{"formula": "OH-terminated amorphous HfO2 (6.7 OH nm⁻²)", "case": "reaction [C2H3O2]* + Hf(NEtMe)4 → NEtMe* + [C2H3O2]Hf(NEtMe)3* (Hf(NEtMe)4 = tetrakis(ethylmethylamido)hafnium) at a full inhibitor layer of acetic acid (bound by AcOH + OH* → C2H3O2* + H2O; 6.7 per nm²), less one molecule per cell,, at a gas pressure of 10 Pa, in a 1.19 nm² simulation cell", "xc": "transition-state theory on optB88-vdW//r²SCAN+rVV10", "remark": "not checked against measurements; an unconfirmed saddle; crowded by its periodic images; one patch of a glass that a learned potential made; with estimated vibrations", "log k (base 10, k in s⁻¹) for the surface reaction from the adsorbed state at 250 °C": -5.2}
{"formula": "(V, N) co-doped rutile TiO2 with 1 V replacing Ti and 1 N replacing O in 8 formula units", "case": "stress-free monoclinic cell (Cm), most stable ordering examined, axes of the rutile prototype with a ≤ b, constant-strain values for one domain at 0 K", "xc": "r²SCAN+rVV10 with PBEsol's Born charges and ε∞", "remark": "this method missed its lab check; the cell is polar, so this may be a frozen ferroelectric's response; undoped rutile TiO2 comes out much too soft", "lowest principal static dielectric constant": 106, "intermediate principal static dielectric constant": 110, "largest principal zero-frequency dielectric constant": 202}
{"formula": "a free-standing (110) film of 2 cation layers cut from rutile (P42/mnm) TiO2", "case": "bare", "xc": "HSE06 on r²SCAN+rVV10 geometries", "remark": "this method missed its lab check; the k-mesh can miss a band edge", "E_vac − E_VBM(bulk) averaged over both surfaces [eV]": 7.82}
{"formula": "Cu2O(100) with 5.6 bridging OH per nm² (a model of copper's native oxide), carrying the product of O-H* + Ru(PhEt)(Et-chd) → O-Ru(PhEt)(Et-chd·H)*", "case": "reaction Ru(PhEt)(Et-chd·H)* + H2 → Ru(Et-chd·H)(H2)* + PhEt, cell footprint 1.43 nm²", "xc": "rev-vdW-DF2//r²SCAN+rVV10", "remark": "not checked against measurements", "energy of the separated products relative to the separated reactants [eV]": 0.70}
{"formula": "homogeneous gas reaction in which SiH2I2 and Al(C2H5)3 swap ligands to yield SiHI2CH2CH3 and AlH(C2H5)2", "xc": "ωB97X-D3(BJ)", "internuclear separation of the reacting Si–H bond in the first reactant [Å]": 1.48, "Mayer bond index for the Si-H bond that reacts in the first reactant": 0.94, "Si Hirshfeld charge (first reactant) [e]": 0.24, "second reactant's reacting Al–C bond length [Å]": 1.96, "Al-C Mayer BO (reacting bond, reactant 2)": 1.03, "Al Hirshfeld charge (reactant 2) [e]": 0.57}
{"formula": "near-interface H interstitial in the o-Hf0.5Zr0.5O2(100)/a-SiO2 stack", "case": "2.7 Å into the amorphous SiO2 from interface 2, bonded to 1 O at charge +1, bonded to 1 Si + 1 Zr at charge -1, Fermi level at the VBM of orthorhombic Hf0.5Zr0.5O2, against H2 molecules", "xc": "r2SCAN meta-GGA", "remark": "one site in one model; its depth differs with its charge; not checked against measurements", "formation energy (q = -1) [eV]": 3.79}
{"formula": "amorphous Ga-Zn-O with Ga:Zn = 5:1", "case": "O atom (bonded to 3 Ga; 3.52 Å from the defect) at interstitial H (charge +1; as a hydroxyl; nearest metals Ga at 2.5 Å, Ga at 2.5 Å, Zn at 2.5 Å, Zn at 2.5 Å and Ga at 2.6 Å)", "xc": "r2SCAN meta-GGA", "remark": "such values missed their lab check; a learned potential made the glass; includes a lasting rearrangement of the glass", "C_Q(¹⁷O) [MHz]": 5.53, "quadrupole asymmetry parameter η": 0.77}
{"formula": "amorphous Al2O3 surface with an F coverage of 7.2 nm⁻²", "case": "reaction Al* + F* + Sn(acac)2(g) → Al(acac)* + SnF(acac)(g) at a top Al atom (originally bonded to 2 O and 2 F), simulation cell with a 1.11 nm² cross-section parallel to the surface", "xc": "RPBE//r²SCAN+rVV10", "remark": "not checked against measurements; one patch of a glass that a learned potential made; the surface is metastable, as it has a lower form", "reaction energy ΔE for taking up the ligand [eV]": -0.37}
{"formula": "gas-phase electron–NiOCl collision process yielding the NiO⁺ fragment ion, a neutral Cl atom and 2 free electrons", "xc": "r²SCAN-D4//ωB97X-D3(BJ)", "remark": "not checked against measurements", "0 K thermochemical threshold energy [eV]": 13.05}
{"formula": "La-doped wurtzite Al0.67Sc0.33N with La on 8.33% of cation sites", "case": "film orientation (0001), +3% biaxial strain, single quasi-random Al28Sc16La4N48 supercell, lowest unconstrained path located for switching 48 formula units", "xc": "DFT-LDA", "remark": "not checked against measurements", "ΔEsw (switching barrier) [meV per formula unit]": 37.0}
{"formula": "Rh thermal ALD on Rh(111) with CpRh(cod) as precursor and H2O as co-reactant", "case": "doses: 10 Pa for 2 s then 100 Pa for 10 s, with 5 s purges, cod: 1,5-cyclooctadiene", "xc": "a mean-field microkinetic model on optB88-vdW//rev-vdW-DF2 (worse than guessing on published processes)", "remark": "this model missed its lab check; the model has no sink for the precursor's carbon, so any that stays limits growth; self-limited growth", "net per-cycle Rh growth at 400 °C [atoms/nm²]": 1.4}
{"formula": "bare Ge(100) in the p(2×2) buckled-dimer reconstruction", "case": "reaction SiH3Me → SiH2Me* + H* (SiH3Me = methylsilane), at a gas pressure of 10 Pa, in a 1.28 nm² simulation cell", "xc": "transition-state theory on rev-vdW-DF2//r²SCAN+rVV10", "remark": "this method missed its lab check on sticking probabilities; a lower path may exist", "Arrhenius activation energy of the reaction from the adsorbed state at 250 °C [eV]": 0.67, "log k (base 10, k in s⁻¹) for the surface reaction from the adsorbed state at 250 °C": 5.9, "log kb (base 10, backward reaction, s⁻¹) at 250 °C": -1.9, "log10 of the site-normalized forward reaction rate in s⁻¹ at 250 °C, treating the reaction as irreversible": -2.0}